Calculated properties

BaPt2Bi2 (space group P21/m) was studied in r2SCAN+rVV10, where its electron occupation of the 6p subshell per bismuth atom equals 3.5 and its occupied Bi 6p band centre relative to EF equals -3.42 eV.
Pd3 Pt8 Rh1 (space group P1) was studied in r2SCAN, where its Bader partial charge averaged over Rh sites equals 0.27 e, its Bader partial charge averaged over Pd sites equals 0.13 e and its Bader partial charge averaged over Pt sites equals -0.08 e.
Within r2SCAN, La2ScGa2 (space group C2/m) is found to have a rigidity modulus of 25.7 GPa, a Young's modulus E of 65.8 GPa, a Poisson's coefficient ν of 0.28, a theoretical density of 5.60 g/cm3, a bulk modulus of 48.1 GPa and a universal anisotropy of 1.6.
Within r2SCAN, MnPd6Cu2 (space group C2/m) is found to have a nearest-neighbour bond length d(Mn–Pd) of 2.61 Å and a nearest-neighbour bond length d(Pd–Cu) of 2.61 Å.